Relaxed structures from a DFT study of the etch step (*N)SiF3 + HF(g) + NH3(g) → *NH + NH3(g) + SiF4(g) (HF breaking the last Si-N back bond, with NH3 as the proton's relay; once the site has reacted with 2 HF; the site also has a dative bond) on β-Si3N4(0001) with 6.0 NH2 and 6.0 NH per nm²

They can include metastable forms and reference structures, such as a clean host or a free molecule. Learned potentials proposed many of the starting structures, and made any amorphous part.

A slab (F4H49N69Si45), relaxed in r2SCAN+rVV10 with the first 60 atoms held:
167
Lattice="13.1581 0 0 -6.5791 11.3953 0 0 0 25" pbc="T T F"
H 10.91 0.98 6
H 6.86 1.36 6
H 1.97 1.46 6
H 4.33 4.77 6
H 0.28 5.16 6
H 8.55 5.26 6
H -2.25 8.57 6
H 6.86 8.96 6
H 1.97 9.06 6
H 4.55 1.87 6.36
H -0.66 2.73 6.36
H 9.27 3 6.36
H -2.03 5.66 6.36
H 5.92 6.52 6.36
H 2.69 6.8 6.36
H 4.55 9.46 6.36
H -0.66 10.32 6.36
H -3.89 10.6 6.36
N 8.77 0 7.2
Si 10.49 0.21 7.2
Si 7.73 1.38 7.2
Si 1.52 2.21 7.2
N -0.2 2.39 7.2
N 4.61 2.43 7.2
N 8.75 2.78 7.2
N 2.19 3.8 7.2
Si 3.91 4.01 7.2
Si 1.15 5.18 7.2
Si 8.1 6.01 7.2
N -1.97 6.22 7.2
N 6.38 6.19 7.2
N 2.17 6.58 7.2
N 8.768 7.6 7.2
Si -2.67 7.81 7.2
Si 7.73 8.98 7.2
Si 1.52 9.8 7.2
N -0.2 9.99 7.2
N 4.61 10.02 7.2
N -4.41 10.38 7.2
N 4.39 0 8.65
N 10.98 1.02 8.65
N 1.97 1.37 8.65
N 6.78 1.41 8.65
Si 5.06 1.59 8.65
Si -1.15 2.42 8.65
Si 9.25 3.59 8.65
N -2.19 3.8 8.65
N 4.41 4.82 8.65
N 0.2 5.2 8.65
N 8.55 5.17 8.65
Si -1.52 5.39 8.65
Si 5.43 6.22 8.65
Si 2.67 7.38 8.65
N 4.39 7.6 8.65
N -2.17 8.62 8.65
N 1.97 8.97 8.65
N 6.78 9 8.65
Si 5.06 9.19 8.65
Si -1.15 10.02 8.65
Si -3.91 11.18 8.65
N 8.78 0.011 10.115
Si 10.498 0.203 10.11
Si 7.739 1.394 10.104
Si 1.516 2.214 10.09
N -0.215 2.405 10.104
N 4.635 2.42 10.096
N 8.769 2.797 10.102
N 2.201 3.802 10.135
Si 3.924 3.996 10.111
Si 1.165 5.181 10.083
Si 8.082 6.001 10.104
N -1.963 6.217 10.096
N 6.352 6.173 10.106
N 2.172 6.592 10.101
N 8.767 7.588 10.117
Si -2.675 7.806 10.106
Si 7.732 8.972 10.102
Si 1.518 9.816 10.097
N -0.209 9.988 10.098
N 4.623 10.01 10.102
N -4.395 10.365 10.098
N 2.013 1.348 11.458
N 0.204 5.176 11.522
N 1.999 9.003 11.539
Si -3.892 11.181 11.548
N 11.004 1.004 11.575
N 6.796 1.415 11.553
Si 5.078 1.571 11.554
Si -1.151 2.415 11.558
Si 9.246 3.6 11.568
N 4.385 4.794 11.586
N 8.553 5.182 11.556
Si -1.512 5.397 11.555
Si 5.407 6.193 11.573
Si 2.65 7.418 11.558
N -2.195 8.612 11.563
N 6.791 8.978 11.554
Si 5.076 9.171 11.561
Si -1.152 9.997 11.561
N -2.179 11.38 11.632
N -2.18 3.799 11.696
N 4.373 7.583 11.674
H 2.234 1.984 12.221
H 0.332 1.397 12.942
N 4.524 2.415 12.935
N 8.724 2.733 12.94
Si 1.161 5.151 12.937
N 6.432 6.203 12.942
N -0.149 9.957 12.933
Si 10.455 0.202 13.027
Si 7.713 1.353 13.032
N -0.166 2.286 13.037
Si 8.129 6.024 13.013
N -1.979 6.265 12.953
N 2.068 6.585 12.95
Si -2.672 7.833 13.041
Si 7.72 8.976 13.025
Si 1.535 9.796 13.017
N 4.597 10.052 12.951
N -4.462 10.377 12.954
Si 3.888 3.999 13.054
N -4.382 7.618 13.146
N 2.18 11.386 13.108
N 2.196 3.851 13.28
H 4.112 1.781 13.612
H -2.441 5.653 13.627
H 6.08 6.85 13.647
H -0.902 2.131 13.732
H 9.412 2.79 13.684
H 2.79 6.588 13.666
H 4.214 9.42 13.652
H -0.706 9.755 13.764
H -4.345 10.924 13.799
H -0.803 4.565 14.248
N 0.189 4.72 14.385
N 8.713 5.212 14.426
N 10.84 1.023 14.502
N 6.881 1.434 14.532
F 2.031 1.624 14.51
N 4.437 4.849 14.476
H 5.44 4.982 14.523
N -2.111 8.591 14.489
N 6.753 8.891 14.454
N 2.084 9.016 14.458
H 6.149 2.133 14.569
Si 1.249 3.09 14.602
H 8.337 4.3 14.644
H 6.11 9.647 14.636
H 1.557 8.203 14.758
H 6.504 0.559 14.87
H 11.707 0.922 15.011
H -1.412 8.092 15.027
H 0.264 5.414 15.139
H -2.787 9.032 15.093
H 10.07 1.104 15.151
H 2.132 9.674 15.227
H 4.113 4.336 15.291
H 8.76 5.793 15.251
H 7.274 8.648 15.285
F 0.073 2.457 15.579
F 2.122 3.686 15.883
H 3.337 6.232 15.917
F 0.476 7 16.046
H 1.473 6.738 16.37
N 2.712 6.315 16.722
H 2.602 5.373 17.084
H 3.154 6.9 17.42

A slab (F4H49N69Si45), relaxed in r2SCAN+rVV10 with the first 60 atoms held:
167
Lattice="13.1581 0 0 -6.5791 11.3953 0 0 0 25" pbc="T T F"
H 10.91 0.98 6
H 6.86 1.36 6
H 1.97 1.46 6
H 4.33 4.77 6
H 0.28 5.16 6
H 8.55 5.26 6
H -2.25 8.57 6
H 6.86 8.96 6
H 1.97 9.06 6
H 4.55 1.87 6.36
H -0.66 2.73 6.36
H 9.27 3 6.36
H -2.03 5.66 6.36
H 5.92 6.52 6.36
H 2.69 6.8 6.36
H 4.55 9.46 6.36
H -0.66 10.32 6.36
H -3.89 10.6 6.36
N 8.77 0 7.2
Si 10.49 0.21 7.2
Si 7.73 1.38 7.2
Si 1.52 2.21 7.2
N -0.2 2.39 7.2
N 4.61 2.43 7.2
N 8.75 2.78 7.2
N 2.19 3.8 7.2
Si 3.91 4.01 7.2
Si 1.15 5.18 7.2
Si 8.1 6.01 7.2
N -1.97 6.22 7.2
N 6.38 6.19 7.2
N 2.17 6.58 7.2
N 8.768 7.6 7.2
Si -2.67 7.81 7.2
Si 7.73 8.98 7.2
Si 1.52 9.8 7.2
N -0.2 9.99 7.2
N 4.61 10.02 7.2
N -4.41 10.38 7.2
N 4.39 0 8.65
N 10.98 1.02 8.65
N 1.97 1.37 8.65
N 6.78 1.41 8.65
Si 5.06 1.59 8.65
Si -1.15 2.42 8.65
Si 9.25 3.59 8.65
N -2.19 3.8 8.65
N 4.41 4.82 8.65
N 0.2 5.2 8.65
N 8.55 5.17 8.65
Si -1.52 5.39 8.65
Si 5.43 6.22 8.65
Si 2.67 7.38 8.65
N 4.39 7.6 8.65
N -2.17 8.62 8.65
N 1.97 8.97 8.65
N 6.78 9 8.65
Si 5.06 9.19 8.65
Si -1.15 10.02 8.65
Si -3.91 11.18 8.65
N 8.777 0.012 10.128
Si 10.496 0.204 10.11
Si 7.74 1.398 10.102
Si 1.517 2.215 10.091
N -0.213 2.405 10.101
N 4.634 2.419 10.095
N 8.77 2.797 10.102
N 2.203 3.804 10.138
Si 3.925 3.997 10.112
Si 1.164 5.182 10.087
Si 8.083 6.003 10.102
N -1.959 6.215 10.098
N 6.354 6.176 10.104
N 2.172 6.595 10.103
N 8.769 7.588 10.111
Si -2.672 7.802 10.105
Si 7.734 8.972 10.101
Si 1.511 9.817 10.099
N -0.212 9.985 10.094
N 4.619 10.011 10.1
N -4.392 10.367 10.1
N 2.021 1.352 11.459
N 0.211 5.176 11.532
N 1.975 9.001 11.549
N 11.001 1.007 11.574
N 6.796 1.429 11.555
Si 5.075 1.569 11.551
Si -1.151 2.419 11.555
Si 9.249 3.607 11.567
N 4.393 4.796 11.585
N 8.55 5.183 11.553
Si -1.507 5.399 11.561
Si 5.412 6.2 11.571
Si 2.651 7.421 11.56
N -2.183 8.604 11.556
N 6.791 8.981 11.551
Si 5.079 9.174 11.557
Si -1.152 9.985 11.56
Si -3.891 11.182 11.553
N -2.172 11.375 11.646
N -2.18 3.803 11.689
N 4.373 7.589 11.669
H 2.225 1.987 12.227
N 4.527 2.41 12.932
N 8.736 2.735 12.945
Si 1.171 5.158 12.948
N 6.437 6.209 12.938
N -0.143 9.98 12.934
N 4.593 10.053 12.945
Si 10.47 0.209 13.031
H 0.325 1.43 12.979
Si 7.714 1.361 13.02
N -0.172 2.322 13.023
Si 8.136 6.036 13.008
N -1.969 6.269 12.956
N 2.076 6.592 12.951
Si 7.723 8.978 13.023
Si 1.545 9.805 13.026
N -4.472 10.391 12.959
Si 3.91 4 13.054
N -4.377 7.627 13.119
Si -2.663 7.837 13.051
N 8.77 0.008 13.155
N 2.221 3.87 13.302
H 4.098 1.777 13.598
H -2.415 5.661 13.642
H 6.087 6.853 13.647
H 4.21 9.42 13.646
H -0.893 2.22 13.738
H 9.446 2.773 13.669
H 2.782 6.617 13.682
H -0.53 10.561 13.673
H -4.403 10.96 13.794
N 6.725 1.289 14.428
H -0.757 4.628 14.351
N 0.244 4.762 14.431
N 8.722 5.233 14.422
N 10.881 1.027 14.505
F 2.062 1.661 14.544
N 4.503 4.813 14.482
H 5.509 4.933 14.495
N 6.756 8.887 14.454
N 2.119 9.02 14.455
H 6.041 2.016 14.579
N -2.199 8.51 14.552
H 6.114 9.645 14.634
Si 1.311 3.142 14.659
H 8.35 4.327 14.66
H 1.621 8.195 14.771
H -1.211 8.538 14.759
H -2.643 9.365 14.851
H 11.776 0.952 14.969
H 10.147 1.022 15.198
H 0.387 5.464 15.173
H 8.83 5.824 15.234
H 2.19 9.669 15.229
H 7.176 1.008 15.286
H 4.203 4.267 15.285
H 7.293 8.663 15.282
F 0.112 2.499 15.594
F 2.187 3.724 15.928
H 3.644 6.126 15.895
F 0.824 6.922 16.12
H 1.825 6.705 16.416
N 3.113 6.357 16.742
H 3.054 5.504 17.287
H 3.619 7.057 17.269

A slab (F4H49N69Si45), relaxed in r2SCAN+rVV10 with the first 60 atoms held:
167
Lattice="13.1581 0 0 -6.5791 11.3953 0 0 0 25" pbc="T T F"
H 10.91 0.98 6
H 6.86 1.36 6
H 1.97 1.46 6
H 4.33 4.77 6
H 0.28 5.16 6
H 8.55 5.26 6
H -2.25 8.57 6
H 6.86 8.96 6
H 1.97 9.06 6
H 4.55 1.87 6.36
H -0.66 2.73 6.36
H 9.27 3 6.36
H -2.03 5.66 6.36
H 5.92 6.52 6.36
H 2.69 6.8 6.36
H 4.55 9.46 6.36
H -0.66 10.32 6.36
H -3.89 10.6 6.36
N 8.77 0 7.2
Si 10.49 0.21 7.2
Si 7.73 1.38 7.2
Si 1.52 2.21 7.2
N -0.2 2.39 7.2
N 4.61 2.43 7.2
N 8.75 2.78 7.2
N 2.19 3.8 7.2
Si 3.91 4.01 7.2
Si 1.15 5.18 7.2
Si 8.1 6.01 7.2
N -1.97 6.22 7.2
N 6.38 6.19 7.2
N 2.17 6.58 7.2
N 8.768 7.6 7.2
Si -2.67 7.81 7.2
Si 7.73 8.98 7.2
Si 1.52 9.8 7.2
N -0.2 9.99 7.2
N 4.61 10.02 7.2
N -4.41 10.38 7.2
N 4.39 0 8.65
N 10.98 1.02 8.65
N 1.97 1.37 8.65
N 6.78 1.41 8.65
Si 5.06 1.59 8.65
Si -1.15 2.42 8.65
Si 9.25 3.59 8.65
N -2.19 3.8 8.65
N 4.41 4.82 8.65
N 0.2 5.2 8.65
N 8.55 5.17 8.65
Si -1.52 5.39 8.65
Si 5.43 6.22 8.65
Si 2.67 7.38 8.65
N 4.39 7.6 8.65
N -2.17 8.62 8.65
N 1.97 8.97 8.65
N 6.78 9 8.65
Si 5.06 9.19 8.65
Si -1.15 10.02 8.65
Si -3.91 11.18 8.65
N 8.768 0.008 10.131
Si 10.491 0.204 10.103
Si 7.738 1.401 10.103
Si 1.497 2.211 10.096
N -0.228 2.397 10.097
N 4.634 2.422 10.093
N 8.759 2.803 10.103
Si 3.914 4 10.116
Si 1.153 5.186 10.123
Si 8.087 6.003 10.104
N -1.935 6.215 10.104
N 6.363 6.178 10.094
N 2.171 6.59 10.09
N -4.38 7.589 10.122
Si -2.661 7.795 10.103
Si 7.741 8.979 10.109
Si 1.508 9.816 10.086
N -0.214 9.987 10.097
N 4.617 10.019 10.092
N -4.381 10.368 10.095
N 2.192 3.801 10.176
N 2.013 1.338 11.453
Si 5.072 1.573 11.541
Si 5.412 6.221 11.545
Si 2.693 7.411 11.522
N 1.965 8.981 11.536
Si 5.093 9.194 11.548
N 10.973 1.002 11.561
N 6.797 1.419 11.563
Si -1.175 2.409 11.56
Si 9.247 3.618 11.565
N 4.394 4.807 11.582
N 0.247 5.218 11.616
N 8.522 5.185 11.567
Si -1.489 5.39 11.574
N 4.397 7.611 11.582
N -2.163 8.598 11.557
N 6.81 9.034 11.565
Si -1.154 9.991 11.559
Si -3.895 11.175 11.557
N -2.189 3.81 11.654
N -2.171 11.377 11.664
H 2.178 1.954 12.24
N -0.211 2.429 12.943
N 4.526 2.438 12.905
N 8.761 2.731 12.948
N -2.055 6.256 12.938
N 6.415 6.275 12.918
N 2.236 6.551 12.915
N -0.14 9.992 12.946
N 4.533 10.037 12.922
Si 10.49 0.219 13.036
Si 7.723 1.377 13.023
Si 8.101 6.051 13.017
Si -2.703 7.842 13.021
Si 1.552 9.838 12.959
N -4.43 10.394 12.979
Si 4.001 4.047 13.095
Si 1.174 5.227 13.098
N -4.399 7.631 13.147
Si 7.717 9.013 13.067
N 8.772 0.004 13.201
H 0.4 1.668 13.186
H 9.521 2.672 13.627
N 2.299 3.961 13.596
H -2.528 5.628 13.591
H 2.953 6.675 13.634
H -0.491 10.663 13.627
H 4.245 1.815 13.651
H -0.457 3.021 13.719
H 5.929 6.706 13.698
H 4.499 9.414 13.729
H -3.723 10.403 13.71
H -0.699 5.899 14.333
H 1.375 7.988 14.343
N 6.729 1.326 14.449
N 8.645 5.221 14.428
N -2.257 8.73 14.433
N 1.903 8.858 14.449
N 10.879 1.083 14.478
N 4.692 4.649 14.547
N 0.131 5.333 14.459
N 6.866 9.122 14.549
H 6.081 2.093 14.578
H 8.386 4.254 14.555
H 5.704 4.67 14.566
H 2.932 8.487 14.642
H -1.28 8.859 14.644
H 11.826 1.361 14.681
H 6.514 10.054 14.729
F 4.15 7.781 14.76
H 6.128 8.47 14.799
H 4.361 5.538 14.917
Si 2.154 3.305 15.147
H 10.43 0.715 15.305
H 7.307 1.238 15.277
H 8.583 5.748 15.289
H -2.805 8.513 15.254
H 1.503 9.354 15.265
F 3.217 2.164 15.442
H 0.54 5.464 15.373
F 0.793 2.554 15.466
H -0.406 10.844 16.001
F 2.258 4.362 16.323
N 0.147 10.175 16.531
H -0.505 9.52 16.948
H 0.558 10.687 17.303
